Calculated properties

Zn7Cu3 (C2) by PET-OMat-S (machine-learned potential) -> lowest Γ-point phonon frequency excluding acoustic modes (imaginary reported as negative) 85.59 cm^-1
cubic AgLiPtSn (F-43m) by DFT-PBEsol -> lowest Γ-point phonon frequency excluding acoustic modes (imaginary reported as negative) 126.7 cm^-1
β-MoSi2, +3% biaxial strain parallel to (0001) by DFT-PBEsol -> lowest Γ-point phonon frequency excluding acoustic modes (imaginary reported as negative) 187.4 cm^-1
rhombohedral Sb2Te3 (R-3m), -2% biaxial strain parallel to (0001) by PBE+D3(BJ) -> lowest Γ-point phonon frequency excluding acoustic modes (imaginary reported as negative) 51.70 cm^-1
monoclinic Cd2Na6Zn (C2/m) by PET-MAD-S 1.6 (machine-learned potential) -> lowest Γ-point phonon frequency excluding acoustic modes (imaginary reported as negative) 36.03 cm^-1
orthorhombic Al2LaO6Y (Imm2) by MACE-MPA-0 (machine-learned potential) -> lowest Γ-point phonon frequency excluding acoustic modes (imaginary reported as negative) 50.08 cm^-1
IrCu (P4/mmm) by PET-OMat-S (machine-learned potential) -> lowest Γ-point phonon frequency excluding acoustic modes (imaginary reported as negative) 160.5 cm^-1
rhombohedral AsBGaP (R3m), [1-100] axis strained uniaxially by -0.75% by DFT (LDA) -> lowest Γ-point phonon frequency excluding acoustic modes (imaginary reported as negative) 100.2 cm^-1
trigonal AlHPbSi (P3m1) by optB88-vdW -> lowest Γ-point phonon frequency excluding acoustic modes (imaginary reported as negative) -35.63 cm^-1
Ag2CuSn (Pm) by SevenNet-0 (machine-learned potential) -> lowest Γ-point phonon frequency excluding acoustic modes (imaginary reported as negative) 42.49 cm^-1
orthorhombic ordered Ga0.75Al0.25N (Amm2), [010] axis strained uniaxially by +1% by DFT-PBEsol -> lowest Γ-point phonon frequency excluding acoustic modes (imaginary reported as negative) 136.6 cm^-1, mean high-frequency relative permittivity 5.555, directionally averaged long-wavelength refractive index 2.357
rhombohedral Ge2PbSi5 (R3m) by SevenNet-0 (machine-learned potential) -> lowest Γ-point phonon frequency excluding acoustic modes (imaginary reported as negative) 30.35 cm^-1